First-principles data

| Compound | Symmetry | Theory | Average distance from the Si site to its 12 nearest neighbors [Å] |
|---|---|---|---|
| Ag5Si3 | C2/m | r²SCAN | 2.974 |